First-principles data

| compound | symmetry | system | theory | result |
|---|---|---|---|---|
| TiAlN2 | I4_1/amd | bound B–vacancy pair, with the vacancy on the Al site,, B coordinated to 3 N, one Ti atom shifted from its own site onto the Al sublattice | DFT-r2SCAN | Bader charge of B 2.17 e; Bader volume of B 2.2 Å³ |
| H-covered Ge(110) with one adatom bound to each topmost Ge | - | etch step (*Ge)(*GeH)GeF2 + H2O(g) → (*Ge)GeF2(OH) + *GeH2 (H2O breaking the Ge-Ge chain bond; once the site has reacted with 1 HF), 1.36 nm² slab model | r²SCAN+rVV10 | length of the new Ge-O bond in the product 1.78 Å; length of the new Ge-H bond in the product 1.53 Å |